HSEsol gives the (100) surface of Nb8V2Mo (C2/m) (7.5 Å film) a density of states within about 0.2 eV of the Fermi level of 0.926 states/eV per atom.
r2SCAN gives Sr4Pt2Au (R-3m) a density of states within about 0.2 eV of the Fermi level of 0.578 states/eV per atom.
PBEsol predicts that a (110) slab of half-Heusler NiMnSb (F-43m) (film 6.2 angstroms in thickness) has a density of states within about 0.2 eV of the Fermi level of 0.403 states/eV per atom, a spin polarisation near the Fermi level of 32.86 % and a largest spin moment on one atom of 3.761 μB.
HSE12s predicts that the (10-11) surface of hexagonal FeGe (P6/mmm) (7.7 Å film) has a density of states within about 0.2 eV of the Fermi level of 0.281 states/eV per atom, a spin polarisation near the Fermi level of -14.77 % and a largest spin moment on one atom of 3.044 μB.
r²SCAN+SOC gives Sc5PtIn4 (P4/mmm) a density of states within about 0.2 eV of the Fermi level of 0.755 states/eV per atom.
PBEsol predicts that Fe5Si (P-3m1) has a density of states within about 0.2 eV of the Fermi level of 0.800 states/eV per atom, a spin polarisation near the Fermi level of -12.69 % and a largest spin moment on one atom of 2.376 μB.
rVV10 gives a (100) film of CaIrSn (about 11 Å thick (on the ordered crystal's own axes), with La for the outermost Ca) a density of states within about 0.2 eV of the Fermi level of 0.560 states/eV per atom.
r2SCAN predicts that a (0001) slab of VRu3 (P63/mmc) (film 6.3 angstroms in thickness) has a density of states within about 0.2 eV of the Fermi level of 1.159 states/eV per atom.
r2SCAN predicts that a (100) slab of TiMnSb (Pnma) (film 13.4 angstroms in thickness) (remark: doubtful) has a density of states within about 0.2 eV of the Fermi level of 0.475 states/eV per atom, a spin polarisation near the Fermi level of -57.31 % and a largest spin moment on one atom of 3.564 μB.
optPBE-vdW predicts that a (110) slab of Cu4Al (approximately 12 Å thick, {210} in cubic notation, with platinum replacing the outermost copper) has a density of states within about 0.2 eV of the Fermi level of 0.324 states/eV per atom.
LDA gives a (10-10) slab of CoSn (thickness: approx. 10 Å) a density of states within about 0.2 eV of the Fermi level of 1.111 states/eV per atom.
r²SCAN+SOC predicts that a (110) slab of Y2PtIn (P4/mmm) (film 12.5 angstroms in thickness) has a density of states within about 0.2 eV of the Fermi level of 0.682 states/eV per atom.
HSE06 predicts that the (0001) surface of Ir (P63/mmc) (4.4 Å film) has a density of states within about 0.2 eV of the Fermi level of 0.968 states/eV per atom.
TM gives the (100) surface of Fe2NiAs (I4/mmm) (7.0 Å film) a density of states within about 0.2 eV of the Fermi level of 0.633 states/eV per atom and a largest spin moment on one atom of 2.920 μB.
r²SCAN+rVV10 predicts that a (001) slab of TaCo2B4 (Immm) (film 18.5 angstroms in thickness) has a density of states within about 0.2 eV of the Fermi level of 0.376 states/eV per atom.
r2SCAN gives HfAuN (I4/mmm) a density of states within about 0.2 eV of the Fermi level of 0.210 states/eV per atom.
PBEsol gives a (110) slab of VNiGa (I4mm) (film 3.8 angstroms in thickness) a density of states within about 0.2 eV of the Fermi level of 1.159 states/eV per atom.
HSE06 gives a (001) slab of TiNiCu2 (approximately 10 Å in thickness, {001}-oriented with respect to the parent tetragonal axes) a density of states within about 0.2 eV of the Fermi level of 0.398 states/eV per atom.
HSE06 predicts that the (10-10) surface of Sc2Pt3Sn (P-3m1) (11.9 Å film) has a density of states within about 0.2 eV of the Fermi level of 0.355 states/eV per atom.
PBEsol gives a (110) slab of Sc2FePt (P4/mmm) (film 6.7 angstroms in thickness) a density of states within about 0.2 eV of the Fermi level of 1.316 states/eV per atom, a spin polarisation near the Fermi level of -47.87 % and a largest spin moment on one atom of 1.865 μB.
HSE06 predicts that a (0001) slab of CrAl3 (≈9 Å thick, Al → In substitution at the outermost Al sites) has a density of states within about 0.2 eV of the Fermi level of 0.330 states/eV per atom, a spin polarisation near the Fermi level of -29.00 % and a largest spin moment on one atom of 3.668 μB.
r²SCAN+SOC predicts that Ti2NbPd (P4/mmm) has a density of states within about 0.2 eV of the Fermi level of 0.836 states/eV per atom and a mean Fermi velocity of 3.726 10⁵ m/s.
HSE06 gives a (100) slab of NbW8 (I4/mmm) (film 9.5 angstroms in thickness) a density of states within about 0.2 eV of the Fermi level of 0.470 states/eV per atom.
r2SCAN predicts that BaAu2 (I41/amd) has a density of states within about 0.2 eV of the Fermi level of 0.373 states/eV per atom.